Calculated properties

PBEsol run on Zn2MgSeTe2 (P3m1, no. 156), neutral Zn self-interstitial, 24-atom cell, μi = μi(pure element) finished: defect formation energy = 1.91 eV
LDA run on Ga4N2PAs (Pm) finished: density of states N(E) averaged over approximately EF ± 0.4 eV = 0.099 states/eV per atom